With rev-vdW-DF2, we obtain for a 2D sheet of HfS2Cl2 in C2/m (1 ML) a cleavage energy of 0.24 J m⁻².

With rVV10, we obtain for a 2D sheet of TiMnS4 in P2/m (1 ML) a cleavage energy of 0.39 J m⁻².

Calculations on a 2D sheet of TiSnPtSe6 in P312 (2 layers thick) with rVV10 yield a cleavage energy of 0.37 J m⁻².

Calculations on a sheet of InSbSSe2 in P3m1 (2 layers) with PET-OMat-S+D3(BJ) (machine-learned potential) yield a cleavage energy of 0.38 J m⁻².

With r2SCAN+D3(BJ), we obtain for a sheet of AsSe2 in C2/m (5 layers) a cleavage energy of 0.37 J m⁻².

With rev-vdW-DF2, we obtain for a 2D sheet of Sb2STe2 in P2/m (3 layers thick) (remark: doubtful: differences from other cells or methods may come from unequal k-meshes, smearings or other settings) a cleavage energy of 0.32 J m⁻².

With r2SCAN+D4, we obtain for a 2D sheet of BiSbSeTe2 in R-3m (1 ML) a cleavage energy of 0.25 J m⁻².

With rVV10, we obtain for a 2D sheet of HfTi2Te6 in P-31m (1 ML) a cleavage energy of 0.46 J m⁻².